[r2SCAN+rVV10] one Ir adatom at the A step of Os(0001), the step with a square microfacet: closest Os contact distance at the base of the step = 2.54 Å, qB at the foot of the step = -0.33 e, magnitude of the Hirshfeld spin moment at the step's foot = 0.00 μB